Simulation summary

Hf$_5$Fe$_4$Pd(101) surface [P4/mmm], slab thickness = 9.1 Å
functional: HSE06
remark: doubtful
spin polarization near E$_F$: 9.01 %